Computed values

- the aqueous cleavage of the Ta-O bond of TaO(OH)2-OTaO(OH)2 (a cluster model of Ta2O5) by HF, no further explicit waters, etchant at 1 mol/L, a path on which the metal first binds the new group: PBE0-D3(BJ)/SMD//B3LYP-D4 (remark: this method missed its lab check; includes the metal's uptake of water; the metal may hold too few waters; forms with a further bridge, which can be much lower, were left out) G_rel of the reactant complex (RC) at 25 °C, with the infinitely separated reactants set to zero -10.3 kJ mol⁻¹, Gibbs free energy of the first transition state (Ta-F bond formation and H transfer) relative to the separated reactants at 25 °C -2.5 kJ mol⁻¹, Gibbs free energy of the intermediate (bond intact, new non-water ligand on the metal) relative to the separated reactants at 25 °C -61.8 kJ mol⁻¹, ΔG_TS2 relative to the free reactants (Ta-O breaking, T = 25 °C) 1.4 kJ mol⁻¹, relative Gibbs energy of the post-reaction complex (25 °C, separated reactants as zero) -16.6 kJ mol⁻¹
- reaction of H₃PO₄ with GaCl₂(H₂O)–SbH₂ (model compound for GaSb) that cleaves the Ga–Sb linkage in aqueous solution, 3 further explicit waters, etchant at 1 mol/L, a path on which the metal first binds the new group: r2SCAN-D4/SMD//B3LYP-D4 (remark: this method missed its lab check; includes the metal's uptake of water; the metal may hold too few waters) G_rel of the reactant complex (RC) at 25 °C, with the infinitely separated reactants set to zero 1.8 kJ mol⁻¹, Gibbs energy of the first transition state relative to the separated reactants (Ga-O forms, Ga-O breaks and 2 H transfers, 25 °C) 24.8 kJ/mol, relative Gibbs energy of intermediate 1 (bond intact, new group other than H2O on the metal center, 25 °C, separated reactants = 0) -23.8 kJ mol⁻¹, Gibbs free energy change from the isolated reactants to the second transition state (involving 2 H transfers) at 25 °C 55.1 kJ mol⁻¹, Gibbs free energy of the second intermediate (bond intact, new non-water ligand on the metal) relative to the separated reactants at 25 °C 26.2 kJ mol⁻¹, Gibbs energy of the third transition state relative to the separated reactants (Ga-O forms and Ga-Sb breaks, 25 °C) 49.1 kJ/mol
- aqueous HF₂⁻ cleaving the Si-O bond of Si(C(CH₃)₃)(OH)₂-OSiH₃ (low-k film or silane monolayer, cluster model), 3 further explicit waters, etchant at 1 mol/L, associative path: ωB97M-V/C-PCM//B3LYP-D4 (remark: this method missed its lab check) G_rel of the reactant complex (RC) at 25 °C, with the infinitely separated reactants set to zero 11.3 kJ mol⁻¹, ΔG‡(TS1) vs. separated reactants (Si–F formation, 25 °C) 69.9 kJ mol⁻¹, ΔG_IM relative to the sum of the isolated reactants (adduct intermediate, T = 25 °C) 59.0 kJ mol⁻¹, ΔG(TS2, Si–O cleavage + H transfer) vs. separated reactants at 25 °C 62.9 kJ mol⁻¹, relative Gibbs energy of the post-reaction complex (25 °C, separated reactants as zero) 12.0 kJ mol⁻¹
- aqueous Sn-O scission with HF₂⁻ as the etching species (Sn(OH)F₂-OSn(OH)₃ cluster for SnO₂), 3 further explicit waters, etchant at 1 mol/L, a path on which the metal first binds the new group: PBE0-D3(BJ)/SMD//B3LYP-D4 (remark: this method missed its lab check; includes the metal's uptake of water; the metal may hold too few waters; forms with a further bridge, which can be much lower, were left out) G_rel of the reactant complex (RC) at 25 °C, with the infinitely separated reactants set to zero -124.6 kJ mol⁻¹, Gibbs free energy of the first transition state (Sn-F bond formation and H transfer) relative to the separated reactants at 25 °C -89.0 kJ mol⁻¹, relative Gibbs energy of intermediate 1 (bond intact, new group other than H2O on the metal center, 25 °C, separated reactants = 0) -155.4 kJ mol⁻¹, Gibbs energy of the second transition state relative to the separated reactants (Sn-F forms, Sn-O breaks and H transfer, 25 °C) -81.9 kJ/mol, Gibbs free energy of the second intermediate (bond intact, new non-water ligand on the metal) relative to the separated reactants at 25 °C -171.6 kJ mol⁻¹, Gibbs energy of the third transition state relative to the separated reactants (Sn-O forms and Sn-O breaks, 25 °C) -85.8 kJ/mol
- aqueous cleavage of the Si-Si bond of SiH(OSiH3)2-SiH3 (a cluster model of silicon's native oxide) by HF with H3O⁺, 3 further explicit waters, etchant at 1 mol/L, its parts already together, associative path: PBE0-D3(BJ)/SMD//B3LYP-D4 (remark: this method missed its lab check) G_rel of the reactant complex (RC) at 25 °C, with the infinitely separated reactants set to zero 33.6 kJ mol⁻¹, relative Gibbs free energy of TS1 (Si-F bond forming and 2 H transfers, 25 °C, separated reactants set to zero) 70.5 kJ mol⁻¹, ΔG_IM relative to the sum of the isolated reactants (adduct intermediate, T = 25 °C) 65.9 kJ mol⁻¹, Gibbs free energy of TS2 (Si–Si cleavage and H transfer) relative to the separated reactants at 25 °C 125.0 kJ mol⁻¹, relative Gibbs energy of the post-reaction complex (25 °C, separated reactants as zero) -85.0 kJ mol⁻¹
- aqueous oxidation of the Si-Si bond of Si(OH)3-SiH2CH3 (a cluster model of carbon-doped silicon) by peracetic acid, 3 further explicit waters, etchant at 1 mol/L, multistep oxidation: LC-ωPBE-D3(BJ)/SMD//B3LYP-D4 (remark: this method missed its lab check) G_rel of the reactant complex (RC) at 25 °C, with the infinitely separated reactants set to zero 25.0 kJ mol⁻¹, Gibbs free energy of the first transition state (Si-O bond formation and H transfer) relative to the separated reactants at 25 °C 74.0 kJ mol⁻¹, Gibbs energy change from the separated reactants to the first intermediate (adduct) at 25 °C 69.6 kJ mol⁻¹, ΔG(IM2) relative to isolated reactants (adduct, T = 25 °C) 50.7 kJ mol⁻¹, TS3 Gibbs energy relative to the separated reactants at 25 °C (Si-O formation, Si-Si rupture, O-O rupture, H transfer) 90.9 kJ mol⁻¹, relative Gibbs energy of the post-reaction complex (25 °C, separated reactants as zero) -540.5 kJ mol⁻¹
- In(OH)₂(H₂O)-NH₂ + Br₂ reaction in water (In–N bond oxidation, cluster model of InN), 3 further explicit waters, etchant at 1 mol/L, multistep oxidation: ωB97M-V/SMD//B3LYP-D4 (remark: this method missed its lab check; includes the metal's uptake of water; the metal may hold too few waters) G_rel of the reactant complex (RC) at 25 °C, with the infinitely separated reactants set to zero 17.4 kJ mol⁻¹, ΔG(INT1) relative to the separated reactants, bond intact and no new ligand but water on the metal, 25 °C -9.8 kJ mol⁻¹, Gibbs energy of the third transition state relative to the separated reactants (In-Br forms and In-O breaks, 25 °C) -10.4 kJ/mol, Gibbs energy of the third intermediate relative to the separated reactants (with the bond whole and a new group other than water on the metal after the oxidant has split, 25 °C) -45.7 kJ/mol, ΔG‡ of TS4 (In–N bond scission) measured from the separated reactants at 25 °C -21.4 kJ mol⁻¹
- Si–N bond cleavage in the silicon nitride cluster model Si(OH)F₂-NHSiH₃ by F⁻ with NH₄⁺ in aqueous solution, 3 further explicit waters, etchant at 1 mol/L, its parts already together, associative path: r2SCAN-D4/SMD//B3LYP-D4 (remark: this method missed its lab check) G_rel of the reactant complex (RC) at 25 °C, with the infinitely separated reactants set to zero 8.5 kJ mol⁻¹, ΔG‡(TS1) vs. separated reactants (Si–F formation, 25 °C) 13.8 kJ mol⁻¹, Gibbs energy change from the separated reactants to the first intermediate (adduct) at 25 °C -16.3 kJ mol⁻¹, Gibbs free energy change from the isolated reactants to the second transition state (involving 2 H transfers) at 25 °C 20.6 kJ mol⁻¹, ΔG(IM2) relative to isolated reactants (adduct, T = 25 °C) 6.2 kJ mol⁻¹, Int3 adduct free energy vs. free reactants (25 °C) 9.8 kJ mol⁻¹
- the aqueous cleavage of the In-O bond of In(OH)2(H2O)-OIn(OH)2(H2O) (a cluster model of In2O3) by F⁻, 3 further explicit waters, etchant at 1 mol/L, a path on which the metal first binds the new group: ωB97M-V/SMD//B3LYP-D4 (remark: this method missed its lab check; includes the metal's uptake of water; the metal may hold too few waters; forms with a further bridge, which can be much lower, were left out) G_rel of the reactant complex (RC) at 25 °C, with the infinitely separated reactants set to zero -39.4 kJ mol⁻¹, ΔG‡(TS1) vs. separated reactants (In–F formation, 25 °C) -8.4 kJ mol⁻¹, Gibbs free energy of the intermediate (bond intact, new non-water ligand on the metal) relative to the separated reactants at 25 °C -46.1 kJ mol⁻¹, ΔG_TS2 relative to the free reactants (In-O breaking, T = 25 °C) -7.8 kJ mol⁻¹, relative Gibbs energy of the post-reaction complex (25 °C, separated reactants as zero) -19.8 kJ mol⁻¹
- reaction of HF with WO₂(OH)–OWO₂OH (model compound for WO₃) that cleaves the W–O linkage in aqueous solution, 4 further explicit waters, etchant at 1 mol/L, a path on which the metal first binds the new group: LC-ωPBE-D3(BJ)/SMD//B3LYP-D4 (remark: this method missed its lab check; includes the metal's uptake of water; the metal may hold too few waters; forms with a further bridge, which can be much lower, were left out) G_rel of the reactant complex (RC) at 25 °C, with the infinitely separated reactants set to zero -37.4 kJ mol⁻¹, relative Gibbs free energy of TS1 (W-F bond forming and 2 H transfers, 25 °C, separated reactants set to zero) -19.5 kJ mol⁻¹, Gibbs free energy of the intermediate (bond intact, new non-water ligand on the metal) relative to the separated reactants at 25 °C -70.7 kJ mol⁻¹, ΔG_TS2 relative to the free reactants (W-O breaking, T = 25 °C) -15.5 kJ mol⁻¹, relative Gibbs energy of the post-reaction complex (25 °C, separated reactants as zero) -48.1 kJ mol⁻¹
- the aqueous oxidation of the Si-Si bond of SiH2F-SiH3 (a cluster model of silicon) by H2O2 with F⁻, 3 further explicit waters, etchant at 1 mol/L, its parts already together, multistep oxidation: ωB97M-V/C-PCM//B3LYP-D4 (remark: this method missed its lab check) G_rel of the reactant complex (RC) at 25 °C, with the infinitely separated reactants set to zero 16.4 kJ mol⁻¹, ΔG_IM relative to the sum of the isolated reactants (adduct intermediate, T = 25 °C) 8.9 kJ mol⁻¹, free energy of the second transition state (formation of the Si-O bond, cleavage of the Si-Si and O-O bonds and 2 hydrogen transfers) with respect to the isolated reactants at 25 °C 43.5 kJ mol⁻¹, relative Gibbs energy of the post-reaction complex (25 °C, separated reactants as zero) -549.9 kJ mol⁻¹
- the aqueous cleavage of the Cd-Se bond of Cd(OH)(H2O)2-SeH (a cluster model of CdSe) by HBr, 3 further explicit waters, etchant at 1 mol/L, its parts already together, a path on which the metal first binds the new group: LC-ωPBE-D3(BJ)/SMD//B3LYP-D4 (remark: this method missed its lab check; includes the metal's uptake of water; the metal may hold too few waters) G_rel of the reactant complex (RC) at 25 °C, with the infinitely separated reactants set to zero -69.4 kJ mol⁻¹, ΔG‡(TS1) vs. separated reactants (Cd–Br formation, 25 °C) -62.6 kJ mol⁻¹, Gibbs free energy of the intermediate (bond intact, new non-water ligand on the metal) relative to the separated reactants at 25 °C -89.5 kJ mol⁻¹, ΔG_TS2 relative to the free reactants (Cd-Se breaking, T = 25 °C) -39.2 kJ mol⁻¹, relative Gibbs energy of the post-reaction complex (25 °C, separated reactants as zero) -45.7 kJ mol⁻¹